First-principles data

According to RPBE ΔSCF on r2SCAN+rVV10 geometries, a surface Ir atom (bonded to 9 Ir, and to F of the adsorbate; 1.3 Å below the adsorbate-free surface's top heavy atom) beside reacted HF (split into F (on Ir) and H (on O)) on (2×2) phase of fcc-site O on Ir(111) at 1/4 ML coverage (adsorbate coverage of 0.98 per nm²) (remark: its lab check passed, but had no case like this; other products may be lower) has a core-level Ir 4f7/2 binding energy (from the Fermi level, calibrated to one measured line) of 60.71 eV and a core-level Ir 4f7/2 binding-energy shift (relative to the substrate's own line) of -0.10 eV.